Crystal  Space group  Case  Theory  Remark  Result  measured
Pd  Fm-3m  -  r²SCAN+rVV10  this method wrongly makes the bulk metal magnetic  cohesive energy of the solid 4.44 eV/atom  cohesive energy = 3.89 eV per atom (0 K)
substitutional Ti_Hf defect at the (010) 180° domain wall of Pca2_1 Hf0.5Zr0.5O2  -  X_2^- mode changes sign across the DW, polar layers unshifted (locally Pbca), [001] layered cation ordering, q = 0, site (0, 0, 0) in the nonpolar reference cell, 1 defect/53 Å² of DW  PBEsol on r²SCAN+rVV10 geometries  not checked against measurements  E_b to the domain wall (positive if attractive) -0.002 eV; unsigned energy difference of the defect between the two domains 0.000 eV  -
aqueous [Sb(C5H7O2)(OH)2] complex  -  seesaw, singlet, ligand bound by 2 carbonyl O; ligand, in any protonation state: acetylacetonate  B3LYP-D4/C-PCM with 12 explicit outer waters  -  mean bond length from Sb to the ligand's carbonyl O 2.250 Å; average Sb–O distance to the hydroxo ligands 2.034 Å; number of H-bonds donated to outer-shell waters 2; total number of HBs accepted from the outer solvating waters 5  -
a-Al2O3 with OH coverage of 7.2 nm⁻²  -  C atom (in C2H6Al; bonded to 3 H and Al; one of 2 alike) of reacted AlMe3 (split into C2H6Al (on O) and CH3 (on Al)), θ = 0.90 nm⁻²  r²SCAN on r²SCAN+rVV10 geometries  one small patch, and a learned potential made the glass; the surface is metastable, as it has a lower form; other products may be lower  ground-state q_Bader(C) -0.64 e; Bader atomic charge q(C) in the core-hole final state, hole charge counted -1.33 e; screening electrons gained by the adsorbate with the core hole (Bader count, which overstates charge transfer) 0.11; difference between the highest and lowest initial-state C 1s shifts of like atoms 0.16 eV  -